Calculations on K₃ZnH₅ (I4/mcm) (under biaxial strain of +1.5% in the (001) plane) with HSE06@PBE yield a computed band gap of 4.80 eV.
With GGA-PBEsol, we obtain for LiLaCdP₂ (Pmmm) a min. optical phonon freq. at Γ (imag. as negative) of 53.76 cm⁻¹.
Calculations on ordered AlP₀.₂₅As₀.₅Sb₀.₂₅ (Amm2) with PET-MAD-S 1.6+D3(BJ) (machine-learned potential) yield a bulk modulus B of 67 GPa.
With GGA-PBE, we obtain for Ag₃Cu₃GaSb (R3m) a computed band gap of 0.00 eV.